ilmenite cadmium metastannate (R-3), -0.75% [11-20] uniaxial strain
functional: r²SCAN
strain energy per atom: 0.404 meV atom⁻¹
σ_uniaxial (tensile > 0): -1.317 GPa

SrLaO4 (Cm), (100) biaxial strain, ε = +0.75%
functional: r²SCAN
strain energy per atom: 0.498 meV atom⁻¹
avg. in-plane stress (+ = tension): 0.636 GPa

Zn5S3Te2 (C2), +3% uniaxial strain along [010], other dimensions held
functional: LDA
strain energy per atom: 5.865 meV atom⁻¹
σ_uniaxial (tensile > 0): 2.836 GPa

In2Al2P3As (R3m), +2% [0001] uniaxial strain
functional: mBEEF
strain energy per atom: 3.834 meV atom⁻¹
σ_uniaxial (tensile > 0): 2.631 GPa

Sn3GeO8 (P-4m2), biaxially strained by +2% in the (110) plane, cell otherwise fixed
functional: r2SCAN+D3(BJ)-ATM
strain energy per atom: 11.37 meV atom⁻¹
avg. in-plane stress (+ = tension): 6.865 GPa

LaYMo2N6 (Amm2), biaxially strained by -2.25% in the (010) plane, cell otherwise fixed
functional: r²SCAN
strain energy per atom: 14.40 meV atom⁻¹
avg. in-plane stress (+ = tension): -7.468 GPa

CoPd3 (P4/mmm), +1% biaxial strain in the (001) plane
functional: HSE06
remark: doubtful
strain energy per atom: 1.477 meV atom⁻¹

delafossite YCuO2 (R-3m), [11-20]–[1-100] shear strain: +1.5%
functional: r²SCAN
strain energy per atom: 0.689 meV atom⁻¹
tangential stress: 0.920 GPa

2H-tungsten disulphide (P63/mmc), [0001]–[1-100] shear strain: +6.75%
functional: optB88-vdW
strain energy per atom: 3.004 meV atom⁻¹
tangential stress: 0.458 GPa

Y2ScInN4 (Cmmm), -1% [010] uniaxial strain
functional: PBEsol
strain energy per atom: 1.079 meV atom⁻¹
σ_uniaxial (tensile > 0): -2.516 GPa

Cd2Zn3SSe4 (R3m), -1.5% biaxial strain in the (11-20) plane
functional: PET-OMat-S+D3(BJ) (machine-learned potential)
strain energy per atom: 3.416 meV atom⁻¹
avg. in-plane stress (+ = tension): -1.494 GPa

MgCO3 (P321), -1% uniaxial strain along [0001]
functional: MS0
strain energy per atom: 0.541 meV atom⁻¹
σ_uniaxial (tensile > 0): -1.591 GPa